Formula & Symmetry & Theory & Result \\
\hline
GaAuSe$_{2}$ & Ibam & DFT-HSE06 & theoretical energy band gap 1.05 eV \\
Ta$_{3}$TiN$_{4}$ & P-6m2 & DFT-PBEsol & shear modulus μ 223 GPa; modulus of elasticity 546 GPa \\